Computed values

At the r2SCAN+SOC level, a neutral Pd vacancy (next to 6 Pd and 6 Pt) in Pt4Pd3 in Immm (35-atom cell, Pd-rich) (remark: doubtful: it includes the strain energy of another functional's geometry) shows a defect formation energy of 1.2 eV.
At the LDA level, Sr₈SnPbO₁₂ in R3̄, rhombohedral shows an energy of formation of -2.7 eV per atom.
According to HSEsol, a (100)-oriented CoAgCu surface in C2/m, monoclinic (t_film = 11.9 Å) has a calculated band gap of 0.0 eV.
At the optB88-vdW level, Re substituting for Sn in Au5Sn in R32 (1 in 4) (remark: doubtful: it includes the strain energy of another functional's geometry) shows a substitution energy of 2.5 eV.
At the SOGGA level, a (001)-oriented Nb₂V₂C₃ surface in C2/m, monoclinic (t_film = 10.0 Å) shows a work function of 3.8 eV.
At the r2SCAN level, a (010)-oriented Cs₃NaTe₄ surface in Immm, orthorhombic (t_film = 9.7 Å) shows a work function of 3.6 eV.
According to r2SCAN+SOC, Hg on the In site (Hg_In) in RhCu₂In in P4/mmm, tetragonal (substitution level 1/8) (remark: doubtful: it includes the strain energy of another functional's geometry) has a substitution energy of 0.7 eV.
At the PET-MAD-S 1.6 (machine-learned potential) level, a (112̄0)-oriented Sc₄InBiN₂ surface in P6̄m2, hexagonal (t_film = 8.2 Å) shows a surface energy of 1.2 J/m².
At the BEEF-vdW level, F on the B site (F_B) in tetragonal dichromium boride (substitution level 1/8) (remark: doubtful: it includes the strain energy of another functional's geometry) shows a substitution energy of 3.3 eV.
At the r2SCAN-L level, As on the O site (As_O) (site 1 of 2) in ramsdellite titanium dioxide (substitution level 1/16) shows a net spin moment of the cell of 1 μB and a largest spin moment on one atom of 0.345 μB.
According to r2SCAN+SOC, a neutral Sn antisite on the Cu site (Sn_Cu) in Cu₆SnO₈ in Fm3̄m, cubic (30-atom supercell, elemental reference states) (remark: doubtful: it includes the strain energy of another functional's geometry) has a defect formation energy of -0.5 eV.
At the PET-OMat-S (machine-learned potential) level, Ga₆N₂As₃Sb in Pmm2, orthorhombic shows an energy of formation of -0.1 eV per atom.